{"formula": "InGaZnO4 in the amorphous phase", "case": "In atom (bonded to 6 O; 3.23 Å from the defect) at interstitial H (charge -1; as H on metal; nearest metals Zn at 1.7 Å, In at 2.1 Å, Zn at 2.9 Å, Ga at 3.0 Å and In at 3.2 Å)", "xc": "HSE06 on r²SCAN geometries", "remark": "such values missed their lab check, which had only other elements; a learned potential made the glass; usually not the lowest form at this charge; includes a lasting rearrangement of the glass; the sign means little, as η is near 1", "quadrupole coupling constant C_Q of ¹¹⁵In [MHz]": -116}